Computed values

Within PET-MAD-S 1.6 (machine-learned potential), orthorhombic Sn3Mg2Se2Te3 [Immm] is found to have an energy of formation of -0.6 eV/atom. Y7CoI12 [R-3] was studied in DFT-r2SCAN, where its energy of formation equals -1.6 eV/atom. A neutral missing Ca atom (11-fold site) in monoclinic Ca2PtGe2 [C2/m] (30-atom cell) was studied in DFT-r2SCAN, where its mean outward shift of the defect site's first shell of neighbours equals -0.009 Å and its largest shift of a host atom equals 0.126 Å. Within PET-OMAD-S (machine-learned potential), a Te dopant on a Se site in orthorhombic Sc4Sb3Se [Pmm2] (1 in 4) is found to have a substitution energy of 0.6 eV. Within DFT-PBEsol, a Ge dopant on an As site (4-fold site) in monoclinic CaPdAs2 [P21/m] (1 in 16) is found to have a density of states within about 0.4 eV of the Fermi level of 0.348 states/eV per atom. Within DFT (LDA), orthorhombic Sc3GaO(110) [Cmcm] (12.7 Å film) is found to have a theoretical band gap of 0.0 eV. Within LDA+SOC, a C dopant on a B site in cubic Zr3InB [Pm-3m] (25% C) is found to have a density of states within about 0.4 eV of the Fermi level of 0.585 states/eV per atom. Within DFT-PBEsol, neutral antisite As on the P sublattice (site 2 of 3) in rhombohedral ordered InP0.375As0.625 [R3m] (48-atom cell, from the pure elements) is found to have a defect formation energy of 0.0 eV. hexagonal HfMo2N3(10-10) [P6322] (13.0 Å film) was studied in rMS-RPBEl, where its theoretical band gap equals 0.0 eV. A Bi dopant on a Cu site in stannite Cu2CdSnS4 (1 in 8) was studied in mBEEF (remark: doubtful: it includes the strain energy of another functional's geometry), where its substitution energy equals 2.5 eV. Within DFT (LDA), a Zn dopant on a Mo site in delta1-MoN (5.56% Zn) is found to have a density of states within about 0.4 eV of the Fermi level of 0.499 states/eV per atom. The (010) surface of Sc2BiSbO8 [Cmmm] (10.4 Å film) was studied in r2SCAN+D3(BJ)-ATM, where its surface energy equals 0.9 J/m2. Within MS-PBEl, tetragonal RbNa2SbO4(100) [I-42m] (14.9 Å film) is found to have an electron affinity of 3.2 eV. Within PET-OMAD-S (machine-learned potential), orthorhombic PtPdGe2 [Pmn21] is found to have an elastic Debye temperature of 284.0 K. A neutral missing O atom (next to 1 U) in a sheet of UB2O6 (27-atom cell) was studied in DFT-HSE06 (remark: doubtful), where its electron affinity equals 4.9 eV. InAl3P2As2 [R3m] was studied in DFT-r2SCAN, where its energy of formation equals -0.6 eV/atom. monoclinic Ca2AlGaAs2O2 [Cm] was studied in DFT-r2SCAN, where its hole mass (harmonic mean over directions) equals 0.288 m_e and its energy of mixing from CaAlAsO and CaGaAsO in the P63mc structure equals 1.082 meV/atom. Within PBEsol+DMFT, a neutral V vacancy (next to 1 S and 5 Se) in WVS2Se2 [P1] (24-atom cell) is found to have a largest lasting moment of a d shell in the paramagnet of 0.284 μB and a largest instantaneous moment of a d shell of 1.823 μB. Within SOGGA, a neutral missing Se atom in hexagonal ordered ScSe0.5S0.5 [P63/mmc] (32-atom cell) (remark: doubtful: the average over energy may be far from the value at the Fermi level itself, and can even change the other way) is found to have a density of states within about 0.4 eV of the Fermi level of 0.445 states/eV per atom. A W dopant on a Nb site in cubic ZrNbMn2 [Fm-3m] (1 in 8) was studied in BEEF-vdW (remark: doubtful), where its net spin moment of the cell equals 2.674 μB. A neutral Pd vacancy (next to 11 Pd and 1 Si) in Pd5Si [Cmcm] (36-atom cell) was studied in DFT-r2SCAN, where its density of states within about 0.4 eV of the Fermi level equals 0.672 states/eV per atom. Within r2SCAN+D3(BJ)-ATM, orthorhombic Sc2ZrO(100) [Cmmm] (9.5 Å film) is found to have a work function of 3.5 eV. monoclinic Sb4AsPTeS3 [Cm] was studied in MS-B86bl (remark: doubtful: it includes the strain energy of another functional's geometry), where its energy of formation equals 0.0 eV/atom. A neutral missing Si atom (14-fold site) in orthorhombic Ti2NbSi6 [C222] (36-atom cell) was studied in DFT-HSE06, where its density of states within about 0.4 eV of the Fermi level equals 0.312 states/eV per atom.